First-principles data

According to r²SCAN-D4//ωB97X-D3(BJ), gaseous WCp(NO)⁺ (doublet, cation of: (cyclopentadienyl)(nitrosyl)tungsten) has an electronic energy of the sextet relative to the doublet of 0.56 eV and an electronic energy of the quartet relative to the doublet of 0.64 eV.
At the r²SCAN with semicore states level, an In atom (bonded to 6 O at 2.09 to 2.54 Å) in amorphous In₂O₃ (sample 2, generated by quenching, no defect introduced) (remark: such values missed their lab check, which had only other elements; a learned potential made the glass) shows a quadrupole coupling C_Q of ¹¹⁵In of 212 MHz.
At the RPBE//rev-vdW-DF2 level, dissociation of adsorbed NCCN into 2 adsorbed CN on Ir(111) shows an activation barrier from the adsorbed reactant of 1.03 eV.
At the r²SCAN with half a core hole level, an O atom (of a hydroxyl; neighbours Zn at 2.02 Å (which has 4 O), In at 2.21 Å (6 O), Zn at 2.26 Å (5 O); H at 0.970 Å; 0.97 Å from the defect) at interstitial H (charge +1; as a hydroxyl; nearest metals Zn at 2.5 Å, Zn at 2.7 Å, Zn at 2.8 Å, In at 2.9 Å and Ga at 3.6 Å) in a-In–Ga–Zn–O with cation ratio In:Ga:Zn = 4:2:3 (1 eV line broadening, absolute energy scale set by the measured peak of ZnO) (remark: not checked against measurements; a learned potential made the glass) shows a peak cross-section of the O K-edge absorption (1st of 4 peaks) of 1.09 Mb, a peak cross-section of the O K-edge absorption (2nd of 4 peaks) of 1.11 Mb, a peak cross-section of the O K-edge absorption (3rd of 4 peaks) of 0.56 Mb and a peak cross-section of the O K-edge absorption (4th of 4 peaks) of 0.57 Mb.
According to transition-state theory on optB88-vdW//r²SCAN+rVV10, the reaction O-H* + CoCp2 → O-Co(C5H5)* + CpH (CoCp2 = bis(cyclopentadienyl)cobalt) on Cu₂O(100) with a bridging OH density of 5.6 nm⁻², as a model of the native oxide on Cu (surface cell area 1.43 nm², p = 10 Pa) (remark: r2SCAN+rVV10 missed its lab check on sticking probabilities; a spin crossing wasn't calculated; its electronic state is in doubt) has a log10 of the net rate per site in s⁻¹, ignoring competing reactions (150 °C) of -6.3, a log10 of the net rate per site in s⁻¹, ignoring competing reactions (250 °C) of -5.4, a log10 of the net rate per site in s⁻¹, ignoring competing reactions (350 °C) of -4.7 and a log10 of the net rate per site in s⁻¹, ignoring competing reactions (450 °C) of -4.2.
At the r²SCAN level, S at the Σ5 (310)[001] symmetric tilt grain boundary in fcc Rh (most stable site, one solute atom per 0.91 nm²) shows a shortest S-Rh distance from the solute of 2.25 Å, a Bader charge of the S solute of -0.35 e and a Voronoi volume of the S solute of 11.9 Å³.
At the r²SCAN+rVV10 level, CF adsorbed on OH-terminated amorphous Al₂O₃ (7.2 OH nm⁻²) (undissociated, 0.90 molecules/nm²) (remark: one small patch, and a learned potential made the glass; the surface is metastable, as it has a lower form; at best metastable, as a reacted form is lower in r2SCAN+rVV10; a bond of the surface opens) shows a net Bader charge on the adsorbate of -0.21 e, a vacuum level shift on adsorption of 0.28 eV and a magnitude of the adsorbate's Hirshfeld spin moment of 0.68 μB.
According to DD-r²SCAN, Ag on Ti's site in rutile TiO2 (P42/mnm) (net spin 0 μB at charge -1 and 1 μB at charge -2, in a metastable form at charge -2) (remark: the spin is unsure; a lower electronic state was found; depends on the cell's size; from an extrapolated curve; such barriers missed their lab check, and real ones can be far lower) has a classical capture barrier from the configuration-coordinate curves (electron capture at charge -1) of 0.37 eV.
At the HSE06 on r²SCAN geometries level, a Zn atom (bonded to 5 O; 2.44 Å from the defect) at interstitial H (charge +1; as a hydroxyl; nearest metals Zn at 2.4 Å, Zn at 2.4 Å, Zn at 2.4 Å, In at 2.5 Å and In at 2.7 Å) in a-In-Zn-O (cation ratio In:Zn = 1:3) (remark: such values missed their lab check; a learned potential made the glass) shows a quadrupole coupling C_Q of ⁶⁷Zn of 11.9 MHz.
At the r²SCAN level, interstitial arsenic in diamond (C) shows a distance from the As atom to its nearest neighbour, C (charge +1) of 1.70 Å.
At the HSE06 on r²SCAN geometries level, an In atom (neighbours O at 2.09, 2.14, 2.17, 2.18, 2.29 and 2.29 Å; nearest metal Ga at 3.10 Å; 4.94 Å from the defect) at an O vacancy (charge +1; the missing O was bonded to 1 In, 1 Ga and 1 Zn; nearest metals Ga at 1.9 Å, Zn at 2.1 Å, Zn at 2.6 Å, In at 3.0 Å and Ga at 3.7 Å) in a-In–Ga–Zn–O with cation ratio In:Ga:Zn = 2:1:2 (remark: a learned potential made the glass; this form is never the stable one in HSE06) shows a net s spin on the atom (in its PAW sphere) of 0.003 electrons, a net p spin on the atom (in its PAW sphere) of 0.002 electrons and a net d spin on the atom (in its PAW sphere) of 0.001 electrons.
At the r²SCAN+rVV10 level, the reaction N-AlCl2* + NH3 → N-AlCl(NH2)* + HCl (co-reactant's ligand exchange; following N-H* + AlCl3 → N-AlCl2* + HCl; the grafted Al is bonded to one N and two NH2 of the surface) on β-Si3N4(0001) with 6.0 NH2 and 6.0 NH per nm² (1.50 nm² cell) (remark: not checked against measurements) shows an adsorption energy before reaction (negative if bound) of -0.44 eV, a reaction energy (from the separated reactants to the separated products) of 1.26 eV, a reaction energy (from the separated reactants to the separated products, at the best site found) of 0.93 eV, a reaction energy (from the separated reactants to the adsorbed products, before desorption) of -0.14 eV and a desorption energy of the gaseous product of 1.40 eV.
At the HSE06 ΔSCF on r²SCAN+rVV10 geometries level, a surface O atom (bonded to 2 Ga, and to Hf of the adsorbate; 0.2 Å below the adsorbate-free surface's top heavy atom) beside intact adsorbed HfCp(NMe2)3 on clean amorphous InGaZnO₄ (adsorbed at a surface density of 0.86 × 10¹⁴ per cm²) (remark: its lab check passed, but had no case like this; one small patch, and a learned potential made the glass) shows a core-level O 1s binding energy (from the vacuum level of the adsorbate-free surface, calibrated to one measured line) of 535.94 eV and a core-level O 1s binding-energy shift (relative to the substrate's own line) of -0.11 eV.
According to GGA-PBEsol, the band of the O-H stretch of OH bonded to Hf (the 2nd highest in wavenumber of 3 such; one mode per cell) at the reacting site before the step Hf-O-H* + ZrCl4 → Hf-O-ZrCl3* + HCl (earlier: HfCl4 binds at O-H and loses Cl as HCl, then H2O replaces the grafted group's Cl with OH, releasing HCl (three times)) on α-cristobalite SiO2(101) with 4.9 single silanols per nm² (1.6 nm² cell) (remark: not checked against measurements) has an infrared intensity (per cell, field normal to the surface) of 0.8 km/mol.
According to PBE0-D3(BJ)//ωB97X-D3(BJ), the gas-phase dissociative ionization e⁻ + Fe(CO)4 → Fe(CO)3⁺ + CO + 2 e⁻ (remark: not checked against measurements; a ground state's spin is unsure) has a thermochemical threshold energy at 0 K of 8.49 eV.
According to rev-vdW-DF2, the reaction (MeCp)* → cyclo[C(CH2)CHCHCHCH]* + H* on Ru(0001) (remark: this method missed its lab check) has an activation barrier from the adsorbed reactant of 0.21 eV.